{"formula": "oxygen vacancy with an added nitrogen atom near the interface of amorphous SiO₂ deposited on β-Ga₂O₃(2̄01)", "case": "1.0 Å into β-Ga₂O₃ from interface 1", "xc": "HSE06", "remark": "one site in one model; a metastable level; the defect moves or rebonds away from this site; includes a wider rearrangement of the stack; this method missed its lab check", "thermodynamic transition level ε(+3/+2) relative to the β-Ga₂O₃ VBM [eV]": 2.43}
{"formula": "an O vacancy with added N near the interface of amorphous Al2O3 on β-Ga2O3(-201)", "case": "0.7 Å into the amorphous Al2O3 from interface 2", "xc": "r²SCAN", "remark": "one site in one model; a metastable level in HSE06; the defect moves or rebonds away from this site; includes a wider rearrangement of the stack; an unsure charge correction; the same calculation in HSE06 missed its lab check", "thermodynamic transition level ε(+4/+3) relative to the β-Ga₂O₃ VBM [eV]": 1.18}